We ran HSE on rhombohedral PbK2Te3O12 (space group R-3m) and found that its calculated bandgap is 2.4 eV. We ran r²SCAN on YIr6B5 (space group C2/m) and found that its abs. cross section per particle volume (small sphere in water, 400–700 nm) is 13 μm²/μm³ and its abs. cross section per particle volume (small sphere in water, 700–1350 nm) is 4.1 μm²/μm³. We ran r2SCAN+U+rVV10 on tetragonal CrFr2I4 (space group I4/mmm) and found that its transport spin polarisation is 100 %. We ran r²SCAN on CaLaPd4Al2 (space group P-6m2) and found that its plasma frequency ωp is 5.02 eV, its r.m.s. Fermi speed is 6.35 ×10⁵ m/s, its ρ0 × λ is 13.2 ×10⁻¹⁶ Ω m², its min. plasma freq. is 4.36 eV, its maximum Drude plasma frequency is 5.32 eV and its resistivity × MFP along the best axis is 11.8 ×10⁻¹⁶ Ω m². When Sc5Zn2Sn (space group I4/mcm) is calculated with r²SCAN, the imaginary part of the interband dielectric function at 0.5 eV is 71, the imaginary part of the interband dielectric function at 0.75 eV is 56, the imaginary part of the interband dielectric function at 1 eV is 44, the imaginary part of the interband dielectric function at 1.25 eV is 27, the imaginary part of the interband dielectric function at 1.5 eV is 18 and the imaginary part of the interband dielectric function at 2 eV is 9.3. We ran HSE on tetragonal GaYb2PO6 (space group I4/m) and found that its calculated bandgap is 0.3 eV. We ran r²SCAN on the 193Ir Mössbauer spectrum of K2PaIr3O12 (space group C2) and found that its average isomer shift relative to Ir metal is 0.47 mm/s. When Sc5Ru6Sb (space group Immm) is calculated with r²SCAN, the volume per atom is 16 Å^3/atom. When hexagonal Pd6Sr2As3 (space group P-62m) is calculated with r²SCAN, the electric field gradient Vzz at Sr is 1.90 ×10²¹ V/m², the (Vxx − Vyy)/Vzz at the Sr site is 0.00, the Sr NQCC (absolute value) is 14.0 MHz, the highest Sr NQR frequency is 2.34 MHz, the electric field gradient Vzz at As is -3.21 ×10²¹ V/m² and the (Vxx − Vyy)/Vzz at the As site is 0.12. We ran r²SCAN on hexagonal WV2B6 (space group P6/mmm) and found that its heat of formation is -0.5 eV/atom. We ran r²SCAN on Os2Hg2O7 pyrochlore and found that its density of states at the Fermi level is 0.11 per eV per atom. When FrLiI2 (space group P4/nmm) is calculated with HSE, the calculated Eg^dir is 4.77 eV, the calculated Eg^SOC is 4.31 eV and the calculated Eg^dir (with SOC) is 4.38 eV. When cubic AlW6Si (space group Pm-3) is calculated with r²SCAN, the heat of formation is -0.1 eV/atom. We ran r²SCAN on monoclinic Co3Nb2B2 (space group C2/m) and found that its maximum integrated spin magnetization within an atomic sphere is 1.30 μB. When rhombohedral PtIr2CoLa6 (space group R3) is calculated with r²SCAN, the real dielectric function ε1(633 nm) is 0.38 and the dielectric loss factor ε″ at 633 nm wavelength is 16. We ran r2SCAN shifted to the HSE06 gap on orthorhombic barium tellurite (space group Pnma) and found that its refractive index along the a axis at 589 nm is 1.89, its refractive index n along [010] at λ = 589 nm is 1.98 and its refractive index at 589 nm for light polarized along c is 1.97.